Calculated properties

tetragonal TiSrO3, Pt incorporated on the Ti sublattice (Pt_Ti), charge +1, spin 1/2, about C1 symmetry, nucleus: O with 1 Pt at 1.93 Å, 1 Ti at 2.07 Å and 3 Sr at 2.64 to 2.78 Å, 1.93 Å from the atom with the most spin
functional: hybrid DFT (HSE06)
remark: some of the distortion may be the host's own
smallest-magnitude principal value of the ¹⁷O hyperfine tensor: 11.8 MHz
principal component of A(¹⁷O) with the second-largest magnitude: 12.7 MHz
¹⁷O principal hyperfine coupling constant (largest in magnitude): -55.8 MHz
core contribution to the ¹⁷O Fermi contact term: 18.6 MHz

non-crystalline ZrSiO4, one triplet O2 molecule, at one cell's bottleneck, in a ring of 2 Zr, 3 Si and 5 O atoms, centred 1.89 Å from the nearest atom of the undisturbed glass, closest contact O to O 2.21 Å
functional: PBE0-D3(BJ) on r2SCAN+rVV10 geometries
remark: not checked against measurements; a learned potential made the glass; the search can miss sites where the gas takes an electron or reacts
Ea for permeation (highest transition state on the easiest route through the glass vs. the free gas): 2.51 eV
percolation barrier for diffusion through the glass, measured from the deepest site: 2.17 eV